Computed values

We ran DFT (LDA) on ordered TiTa₀.₅Nb₀.₅CoAl₅ (I4/mmm, no. 139) and found that its D(E) averaged from about 0.4 eV below to about 0.4 eV above EF is 0.804 states/eV per atom.
When CrAl₂ (Pnma, no. 62) (spins alternating (010) planes) is calculated with SOGGA, the D(E) averaged from about 0.4 eV below to about 0.4 eV above EF is 0.655 states/eV per atom, the largest local magnetic moment (spin contribution) is 1.719 μ_B and the energy relative to the FM-initialized state is 22.61 meV per Cr atom.